According to DFT (r2SCAN), tetragonal Li2SiN2 in I-42d has a shear modulus of 93.6 GPa and a Young's modulus of elasticity of 221 GPa.
At the DFT (r2SCAN) level, LiYBiSb in P4/nmm (no spin) shows a shear modulus of 32 GPa and a Young's modulus of elasticity of 79 GPa.
At the r2SCAN+rVV10 level, cubic HfTl2Cl6 in Fm-3m shows a shear modulus of 11 GPa and a Young's modulus of elasticity of 28 GPa.
At the DFT (r2SCAN) level, trigonal Be5Mn in P-3m1 shows a shear modulus of 137 GPa and a Young's modulus of elasticity of 296 GPa.
According to r2SCAN+rVV10, La4O4Te3Br4 in P2 has a shear modulus of 15 GPa and a Young's modulus of elasticity of 38 GPa.
At the r2SCAN+rVV10 level, triclinic CrMnTlO4 in P1 shows a shear modulus of 29 GPa and a Young's modulus of elasticity of 73 GPa.
At the r2SCAN+rVV10 level, trigonal SnZr2S6 in P-31m shows a shear modulus of 21 GPa and a Young's modulus of elasticity of 52 GPa.
According to r2SCAN+rVV10, BaTiN2 in P4/nmm has a shear modulus of 50 GPa and a Young's modulus of elasticity of 131 GPa.
At the DFT (r2SCAN) level, tetragonal CuLaSb2 in P4/nmm (nonmagnetic calculation) shows a shear modulus of 28 GPa and a Young's modulus of elasticity of 73 GPa.
At the DFT (r2SCAN) level, FeAsTe in P21/c (no spin) shows a shear modulus of 99 GPa and a Young's modulus of elasticity of 232 GPa.
According to DFT-PBE, tetragonal LiRbS in P4/nmm has a shear modulus of 15 GPa and a Young's modulus of elasticity of 38 GPa.
At the r2SCAN+rVV10 level, orthorhombic AgKO2 in Imma shows a shear modulus of 29 GPa and a Young's modulus of elasticity of 78 GPa.
At the DFT (r2SCAN) level, tetragonal ThSb2 in P4/nmm shows a shear modulus of 33.5 GPa and a Young's modulus of elasticity of 88 GPa.
At the DFT (r2SCAN) level, full-Heusler VMn2Si shows a shear modulus of 144 GPa and a Young's modulus of elasticity of 363 GPa.
According to r2SCAN+rVV10, PbCdF6 in R-3 has a shear modulus of 15 GPa and a Young's modulus of elasticity of 38 GPa.
According to DFT-PBE, TmAu3 in C2/m has a shear modulus of 27.1 GPa and a Young's modulus of elasticity of 75 GPa.
According to r2SCAN+rVV10, tetragonal NiRb2O2 in I4/mmm has a shear modulus of 13 GPa and a Young's modulus of elasticity of 35 GPa.
At the DFT-PBE level, orthorhombic In4Pt4La3 in Immm shows a shear modulus of 20 GPa and a Young's modulus of elasticity of 55 GPa.
At the DFT (r2SCAN) level, orthorhombic CuY2Ge6 in Amm2 shows a shear modulus of 52.3 GPa and a Young's modulus of elasticity of 131 GPa.
According to DFT (r2SCAN), half-Heusler SnPtHf (nonmagnetic calculation) has a shear modulus of 74 GPa and a Young's modulus of elasticity of 190 GPa.
According to DFT (r2SCAN), TaVBe in Imma has a shear modulus of 98 GPa and a Young's modulus of elasticity of 250 GPa.
At the DFT-PBE level, CsCl-type MgDy shows a shear modulus of 20 GPa and a Young's modulus of elasticity of 51 GPa.
At the DFT (r2SCAN) level, orthorhombic PtIr2W2B5 in Imm2 shows a shear modulus of 164 GPa and a Young's modulus of elasticity of 418 GPa.
At the DFT (r2SCAN) level, rhombohedral ZnYPO in R-3m shows a shear modulus of 62 GPa and a Young's modulus of elasticity of 156 GPa.
According to r2SCAN+rVV10, K3AgAu2Bi2 in C2/m has a shear modulus of 12 GPa and a Young's modulus of elasticity of 30.7 GPa.
According to r2SCAN+rVV10, monoclinic CuNaO2 in C2/m has a shear modulus of 40 GPa and a Young's modulus of elasticity of 102 GPa.
According to DFT (r2SCAN), orthorhombic NbEuB4 in Cmmm has a shear modulus of 150.6 GPa and a Young's modulus of elasticity of 354 GPa.
At the DFT (r2SCAN) level, trigonal FeMg2EuH8 in P-3m1 shows a shear modulus of 51.5 GPa and a Young's modulus of elasticity of 119 GPa.
At the r2SCAN+rVV10 level, trigonal B3AsO6 in P31m shows a shear modulus of 36 GPa and a Young's modulus of elasticity of 90 GPa.
According to DFT (r2SCAN), rhombohedral UCdO4 in R-3m has a shear modulus of 50 GPa and a Young's modulus of elasticity of 136 GPa.
According to DFT (r2SCAN), alpha-BeSO4 has a shear modulus of 37 GPa and a Young's modulus of elasticity of 83 GPa.
According to DFT (r2SCAN), cubic IrMgLiSb in F-43m has a shear modulus of 49 GPa and a Young's modulus of elasticity of 127 GPa.